At the r2SCAN+U level, NaCo2AuO4 (space group No. 187) shows a magnetization M of 0.00 Bohr magnetons per atom.
According to r2SCAN+D4, Ta2O4(TeO3) (space group C2) has a magnetization M of 0.00 Bohr magnetons per atom.
According to HSE06, Na3YIn2O6 (space group C2/m) has a magnetization M of 0.00 Bohr magnetons per atom.
At the r2SCAN+rVV10 level, Ca<sub>2</sub>GaSeBr<sub>5</sub> (space group P3m1, No. 156) shows a magnetization M of 0.00 Bohr magnetons per atom.
At the r2SCAN level, RbSiF<sub>5</sub> (space group R32, No. 155) shows a magnetization M of 0.00 Bohr magnetons per atom.
According to r2SCAN, Ag<sub>3</sub>In(CN)<sub>6</sub> (space group P-31m, No. 162) has a magnetization M of 0.00 Bohr magnetons per atom.
At the r2SCAN+rVV10 level, cesium thallium fluoride (CsTlF<sub>2</sub>) (space group R-3m, No. 166) shows a magnetization M of 0.00 Bohr magnetons per atom.
At the r2SCAN+rVV10 level, SnB4O7 (space group P21212) shows a magnetization M of 0.00 Bohr magnetons per atom.
According to r2SCAN+rVV10, LiSn intermetallic (space group Pmma, No. 51) has a magnetization M of 0.00 Bohr magnetons per atom.
At the r2SCAN level, scandium tungsten carbide (ScWC<sub>2</sub>) (space group P6<sub>3</sub>/mmc, No. 194) shows a magnetization M of 0.00 Bohr magnetons per atom.
At the r2SCAN level, LiRu<sub>3</sub>Al<sub>4</sub> intermetallic (space group P4/mmm, No. 123) shows a magnetization M of 0.00 Bohr magnetons per atom.
At the r2SCAN level, Ca3Zn4Ga7 (space group Immm) shows a magnetization M of 0.00 Bohr magnetons per atom.
At the r2SCAN level, Pd<sub>2</sub>O<sub>3</sub>F<sub>2</sub> (space group C2/m, No. 12) shows a magnetization M of 0.00 Bohr magnetons per atom.
According to r2SCAN, CrVO4-type AlPO<sub>4</sub> has a magnetization M of 0.00 Bohr magnetons per atom.
At the r2SCAN level, copper zirconium sulfide (Cu<sub>2</sub>ZrS<sub>3</sub>) (space group Pmma, No. 51) shows a magnetization M of 0.00 Bohr magnetons per atom.
At the r2SCAN+rVV10 level, Ag2ZnTiS4 (space group No. 82) shows a magnetization M of 0.00 Bohr magnetons per atom.